SiO2 on InGaZnO4 (both amorphous, model 2), mean line of the regular In atoms inside the amorphous InGaZnO4 in a stack
functional: HSE06 ΔSCF
remark: one small model of the interface
In 3d BE shift with respect to InCl3 vapour (energy zero: a-InGaZnO4 valence band maximum for the solid, vacuum level for the vapour): -10.94 eV